## BaAu2In (space group R-3m, rhombohedral)
hybrid DFT (HSE06) results
electronic density of states near the Fermi level (within about 0.2 eV): 0.470 states/eV per atom
average Fermi velocity: 7.047 10⁵ m/s
G_Hill: 19.12 GPa
Hill-averaged Young's modulus: 50.69 GPa
stiffness matrix element C11: 96.05 GPa
stiffness matrix element C12: 48.62 GPa

## TiInSeS (space group R3m)
DFT-PBEsol results
remark: without LO-TO splitting
highest phonon wavenumber at q = 0 (without LO–TO splitting): 358 cm^-1

## Ga2AlN3 (space group P3m1, trigonal), +3% [0001] uniaxial strain
DFT (r2SCAN) results
remark: without LO-TO splitting
highest phonon wavenumber at q = 0 (without LO–TO splitting): 731 cm^-1

## Hf4RhCd (space group P4/mmm, tetragonal)
DFT-PBEsol results
bulk modulus K: 129 GPa

## Y3PS2 (space group P-3m1)
DFT-PBEsol results
V/N: 20.9 Å^3/atom

## AgMg2GaO4 (space group I-42m, tetragonal), applied [001]–[100] shear of +1.12%
hybrid DFT (HSE06) results
calculated Eg: 2.44 eV

## Ti4ZnInN2 (space group P-6m2, hexagonal)
TM results
calculated Eg: 0.00 eV

## A15 V3Si
DFT (r2SCAN) results
unit-cell parameter a: 4.678 angstrom
crystallographic density Dx: 5.869 g/cm3
observed: a = 4.725 Å (Cr3Si type), density 5.62 g/cm³

## In5B2NSb6 (space group R3m)
hybrid DFT (HSE06) results
calculated Eg: 0.00 eV

## In3Al2Sb2As3 (space group R3m, rhombohedral)
DFT-PBEsol results
remark: without LO-TO splitting
highest phonon wavenumber at q = 0 (without LO–TO splitting): 353 cm^-1

## Cd4MgZnSe5Te (space group Cm, monoclinic), (001) plane strained biaxially by -2%
DFT-PBEsol results
E_strained − E_unstrained: 4.548 meV atom⁻¹
average in-plane stress (tensile positive): -1.330 GPa

## ScAlN2 (space group Pmc21), +1.5% uniaxial strain along [010], other dimensions held
HSE06+BSE results
refractive index at 589 nm including excitonic effects: 2.510

## K2Li2ThO4 (space group C2/m, monoclinic), (001) plane strained biaxially by -1.5%
DFT-PBEsol results
lowest optical phonon frequency at Γ (imaginary shown as negative): 87.63 cm^-1
⟨ε∞⟩: 3.254
n_avg (long-wavelength limit, mean over directions): 1.804

## WNi3Cd2 (space group P4/mmm, tetragonal)
DFT (r2SCAN) results
calculated Eg: 0.00 eV

## Y3ZnAl3Si2 (space group P-62m)
PET-OMat-S (machine-learned potential) results
bulk modulus K: 85 GPa

## Pt5SiAs (space group P4/mmm, tetragonal)
DFT-PBEsol results
crystallographic density Dx: 16.59 g/cm3
mean distance to the closest neighbouring atom: 2.600 angstrom
unit-cell parameter a: 3.894 angstrom
lattice parameter c: 7.119 angstrom
average Pt-site bond length (first coordination sphere): 2.712 angstrom

## Mg4GeSe3S2 (space group Cm, monoclinic)
DFT-PBEsol results
V/N: 19.5 Å^3/atom

## Cs2CuPbF6 (space group Fm-3m, cubic)
AM05+U+SOC results
net spin moment: 0.10 μB per atom

## InAl4PAs4 (space group Cm, monoclinic)
vdW-DF-C09 results
remark: doubtful: it includes the strain energy of another functional's geometry
heat of formation: -0.44 eV/atom

## HfCuGaAl (space group Pmmm)
PET-OMAD-S (machine-learned potential) results
remark: without LO-TO splitting
highest phonon wavenumber at q = 0 (without LO–TO splitting): 307 cm^-1

## Ti7In (space group Fm-3m, cubic)
DFT-PBEsol results
remark: doubtful: the average over energy may be far from the value at the Fermi level itself, and can even change the other way
electronic density of states near the Fermi level (within about 0.2 eV): 1.447 states/eV per atom

## Sc2HfAu (space group P4/mmm, tetragonal)
DFT (LDA) results
electronic density of states near the Fermi level (within about 0.2 eV): 1.055 states/eV per atom
average Fermi velocity: 3.133 10⁵ m/s

## Mg2Zn2S3Se (space group P3m1, trigonal), +2% [11-20] uniaxial strain
HSE12s results
calculated minimum vertical band gap: 2.995 eV
E_strained − E_unstrained: 1.879 meV atom⁻¹
stress along the uniaxial loading direction (positive for tension): 1.353 GPa

## BaMg2SbBi (space group P3m1, trigonal)
DFT (r2SCAN) results
remark: without LO-TO splitting
highest phonon wavenumber at q = 0 (without LO–TO splitting): 239 cm^-1

## Na2BaSrSb2 (space group P-4m2, tetragonal)
DFT-PBEsol results
stiffness matrix element C13: 15.28 GPa
stiffness matrix element C33: 43.91 GPa
stiffness matrix element C44: 9.22 GPa
ν (Hill average): 0.303
longitudinal wave velocity of the polycrystalline aggregate: 3.267 km/s
isotropic aggregate VS: 1.736 km/s

## LaPdMnGe2 (space group F222, orthorhombic)
DFT (r2SCAN) results
V/N: 19.6 Å^3/atom

## HgZn2CdSSe3 (space group Cm, monoclinic), (001) plane strained biaxially by -1.5%
DFT-PBEsol results
calculated minimum vertical band gap: 0.288 eV

## Au2CuAl3 (space group P-3m1, trigonal)
vdW-DF results
V/N: 17.1 Å^3/atom

## Y4Hf3ZrPb4 (space group C2/m)
DFT-PBEsol results
V/N: 25.5 Å^3/atom

## HfZrS4 (space group C2/m, monoclinic)
HSE12s results
calculated minimum vertical band gap: 1.865 eV

## AuAsS2 (space group P-1, triclinic)
DFT (r2SCAN) results
V/N: 25.1 Å^3/atom

## La4S4TeSe (space group C2/m, monoclinic)
DFT-PBEsol results
G_Hill: 14.02 GPa
Hill-averaged Young's modulus: 38.38 GPa
ω_max(Γ) of the simulation cell: 288.8 cm^-1
ν (Hill average): 0.369
longitudinal wave velocity of the polycrystalline aggregate: 3.909 km/s
isotropic aggregate VS: 1.782 km/s